Simulation summary

r²SCAN+rVV10 run on adsorbed WCl6 on bare Rh(111), 1.01 intact molecules per nm² (remark: at best metastable, as a reacted form is lower in r2SCAN+rVV10) finished: shortest bond length between an W atom of the adsorbate and an Rh atom of the surface = 2.55 Å, shortest bond length between an Cl atom of the adsorbate and an Rh atom of the surface = 2.35 Å, largest W-Cl bond length change upon adsorption = 0.278 Å